First-principles data

At the r²SCAN+rVV10 on rev-vdW-DF2 geometries level, an ordered monolayer of the aminosilane C12H29NSi (O-H* + R-SiMe2(NMe2) → O-SiMe2R* + HNMe2, R = octyl) on hydroxylated wurtzite ZnO(0001), with 5.6 bridging OH per nm² (coverage 2.22 molecules nm⁻², 2 per surface cell) (remark: this kind of calculation missed its lab check; the polar slab has an unscreened field; such changes were mostly too negative) shows a coating-induced vacuum level shift without band bending of 0.71 eV.